Calculated properties

reduced-density amorphous InGaZnO4 (ρ = 5.24 g cm⁻³), O atom (neighbours Zn at 1.95 Å (which has 4 O), Zn at 1.98 Å (4 O), In at 2.09 Å (5 O), In at 2.24 Å (6 O)), defect-free, melt-quenched sample 6 by LAK ΔSCF on r²SCAN geometries (remark: not checked against measurements; a learned potential made the glass) → core-electron binding energy shift ΔCEBE of O 1s from the O mean in the defect-free film -0.24 eV